Simulation summary

We ran RPBE on r2SCAN geometries on interstitial O at the coherent twin boundary on (111) in Ru (space group Fm-3m) (remark: not checked against measurements) and found that its segregation energy for the most stable site in the planar fault, with negative values meaning binding is 0.097 eV and its segregation energy at the lowest-energy site near the fault (negative = bound) is -0.011 eV.